First-principles data

| compound | symmetry | system | method | remark | result |
|---|---|---|---|---|---|
| the reaction SiH2Cl2* → SiH2Cl* + Cl* on Si/Ti-terminated Ti5Si3(0001) | - | - | harmonic transition-state theory on optB88-vdW//rev-vdW-DF2 | the same calculation in rev-vdW-DF2 missed its lab check on barriers; the program warned about an electronic state; the barrier may be too low, as DFT didn't follow the whole path; it probably has a faster way to split | log10 of the forward rate coefficient in s⁻¹ at 200 °C 12.4; log10 of the forward rate coefficient in s⁻¹ at 300 °C 12.5; log10 of the forward rate coefficient in s⁻¹ at 400 °C 12.6; log10(k_rev/s⁻¹) at 300 °C, per site at unit coverages -2.1; log10 γ at 300 °C, γ = reaction probability per gas-surface collision 0.0 |
| amorphous SiO2 with 4.1 OH per nm² | - | inhibitor layer of 2,2,6,6-tetramethyl-3,5-heptanedione (enol) (bound by Hthd + OH* → C11H19O2* + H2O), 1.45 nm² cell | ωB97M-V//r2SCAN+rVV10 | r2SCAN+rVV10 missed its lab check on layers' densities and losses; one patch of a glass that a learned potential made; the full layer is unfavourable at 200 °C and 100 Pa; the slab has a lower form | saturation coverage θ_sat (filled until no sites remain or further molecules gain over 0.6 eV less than the first) 1.4 molecules per nm² |
| non-crystalline In–Ga–Zn oxide with [In]:[Ga]:[Zn] = 1:1:4 | - | In atom (bonded to 6 O at 2.12 to 2.51 Å), defect-free quenched configuration #2 | r2SCAN with semicore states | such values missed their lab check, which had only other elements; a learned potential made the glass | ¹¹⁵In NQCC (C_Q) 277 MHz |
| hydrogen transfer to the surface (SiH3Cl* → SiH2Cl* + H*) on tetragonal MoSi2(112) with Si termination and an initial Si adatom density of 16.9 nm⁻² | - | surface cell area 1.24 nm² | rev-vdW-DF2 | this method missed its lab check on clean surfaces' barriers; the surface itself rearranges; the layer rearranges into a lower form than its reference; the layer has a lower arrangement that the search missed; counts from the reactant's rearranged layer | forward barrier E_a,fwd, referenced to the adsorbed reactant 0.35 eV; transition-state energy relative to the separately adsorbed products 1.64 eV |
| monoclinic As2Se3 | C2/m, No. 12 | Cr_As defect, Wyckoff letter i, multiplicity 4, bonded to 6 Se, mean bond length 2.68 Å | DD-RSH-CAM | less sure for a partly filled d or f shell; a charge may not be stable; this method missed its lab check | (1-/0) CTL above the VBM 0.88 eV; (1-/0) CTL below the CBM 0.05 eV |
| the gas-phase dissociation SnF(OH) → SnF + OH | - | - | PBE0-D3(BJ)//ωB97X-D3(BJ) | not checked against measurements | BDE at 0 K 4.00 eV |
| AlMe2Cl on the (110) face of bare RuAl | - | molecular adsorption, coverage 1.00 nm⁻² | rev-vdW-DF2 | at best metastable, as a reacted form is lower in r2SCAN+rVV10 | closest bonding distance of adsorbate Al to surface Ru 2.51 Å |
| isolated neutral Rh–In diatomic system | - | lowest-lying state found, classical elastic scattering, repulsive part of the interaction, vs. relative kinetic energy | scalar-relativistic LDA | not checked against measurements | elastic momentum-transfer cross section Q_m at 100 eV 5.15 Å²; elastic momentum-transfer cross section Q_m at 300 eV 3.34 Å²; elastic momentum-transfer cross section Q_m at 1000 eV 1.88 Å²; elastic momentum-transfer cross section Q_m at 3000 eV 1.04 Å² |
| H2O on unpassivated NiAl(110) | - | molecular adsorption, coverage 1.08 nm⁻² | r2SCAN+rVV10 | - | Q_Bader(adsorbate), net -0.08 e; adsorption-induced work function change -0.76 eV |
| the reaction Ti(CH3CH(CH2)CH3)Br3* + H* → TiBr3* + CH3CH(CH3)CH3* on Al-terminated Al3Ti(110) | - | - | RPBE//rev-vdW-DF2 | this method puts whole depositions too far uphill; the program warned about an electronic state | ΔE_r (each adsorbed species calculated separately) -1.04 eV |
| amorphous HfO2 with 6.7 OH per 100 Å² of surface | - | HfCl4 adsorbed on a full inhibitor layer of hexanethiol (bound by HexSH + OH* → C6H13S* + H2O; 4.2 per nm²), less one molecule per cell,, in-plane cell area 1.19 nm², pressure of the gas 10 Pa | transition-state theory on HSE06-D3(BJ)//r2SCAN+rVV10 | not checked against measurements; one patch of a glass that a learned potential made; with estimated vibrations | log10(θ) at adsorption-desorption equilibrium for the intact molecule, 250 °C, reactions ignored 0.0 |
| SiI3OC(CH3)(CHC(CH3)(O))(ads) → SiI2OC(CH3)(CHC(CH3)(O))(ads) + I(ads) on CoSi2(111) (Si-terminated) | - | - | optB88-vdW//rev-vdW-DF2 | the same calculation in rev-vdW-DF2 missed its lab check | E_a,app (from the gas-phase reactant) -0.98 eV |